{"formula": "Ba2O3Zn", "sg": "C2/c", "case": "arsenic at the oxygen position (AsO) (site 1 of 4), 1 of 12 replaced", "xc": "r2SCAN+rVV10", "substitutional energy [eV]": 5.1}
{"formula": "AuCuSn2", "sg": "P3m1", "case": "cadmium at the tin position (CdSn) (site 1 of 8), 1 of 24 replaced", "xc": "GGA-PBEsol", "remark": "doubtful", "substitutional energy [eV]": 0.3}
{"formula": "K2HfTaO6", "sg": "Fm-3m", "case": "Sr substituting for K, 1 in 8", "xc": "DFT-LDA", "remark": "doubtful: it includes the strain energy of another functional's geometry", "substitutional energy [eV]": -4.7}
{"formula": "Ge5Si", "sg": "R32", "case": "phosphorus at the silicon position (PSi), 1 of 8 replaced", "xc": "r2SCAN meta-GGA", "substitutional energy [eV]": 0.6}
{"formula": "C40 CrSi2", "sg": "P6222", "case": "iridium at the chromium position (IrCr), 1 of 9 replaced", "xc": "SevenNet-0 (machine-learned potential)", "substitutional energy [eV]": 0.7}
{"formula": "Cu6InO8", "sg": "I4/mmm", "case": "phosphorus at the oxygen position (PO), 1 of 16 replaced", "xc": "r2SCAN meta-GGA", "substitutional energy [eV]": 3.3}
{"formula": "SiO2", "sg": "P-1", "case": "Be substituting for Si (site 1 of 2), 1 in 12", "xc": "PET-OMat-S (machine-learned potential)", "substitutional energy [eV]": 5.7}
{"formula": "LiO", "sg": "P42/mnm", "case": "sodium at the lithium position (NaLi), 1 of 16 replaced", "xc": "MACE-MPA-0 (machine-learned potential)", "substitutional energy [eV]": 1.0}
{"formula": "AlGa3Sb4", "sg": "P-4m2", "case": "zinc at the gallium position (ZnGa) (site 1 of 2), 1 of 12 replaced", "xc": "r2SCAN meta-GGA", "substitutional energy [eV]": 0.5}
{"formula": "Al3CuPt4", "sg": "C2/m", "case": "gallium at the aluminum position (GaAl) (next to 4 Al and 8 Pt), 1 of 12 replaced", "xc": "PET-OMat-S (machine-learned potential)", "substitutional energy [eV]": 1.0}
{"formula": "HfSbTi", "sg": "P4/nmm", "case": "bismuth at the antimony position (BiSb), 1 of 8 replaced", "xc": "PET-OMAD-S (machine-learned potential)", "substitutional energy [eV]": 1.1}
{"formula": "Cu3Ge5K2O14", "sg": "P-1", "case": "indium at the germanium position (InGe) (site 3 of 3), 1 of 5 replaced", "xc": "GGA-PBEsol", "substitutional energy [eV]": 1.7}
{"formula": "InOY3", "sg": "Pm-3m", "case": "cadmium at the indium position (CdIn), 1 of 8 replaced", "xc": "N12", "substitutional energy [eV]": 0.4}
{"formula": "CaSi2", "sg": "I41/amd", "case": "cadmium at the calcium position (CdCa), 1 of 18 replaced", "xc": "MS-PBEl", "remark": "doubtful: it includes the strain energy of another functional's geometry", "substitutional energy [eV]": 2.9}
{"formula": "Ca2Pd", "sg": "P31m", "case": "Ni substituting for Pd (site 2 of 2), 1 in 9", "xc": "r2SCAN+rVV10", "substitutional energy [eV]": 1.7}
{"formula": "Ti2Te3", "sg": "R-3", "case": "I substituting for Te, 1 in 18", "xc": "vdW-DF3-opt2", "remark": "doubtful: it includes the strain energy of another functional's geometry", "substitutional energy [eV]": 0.0}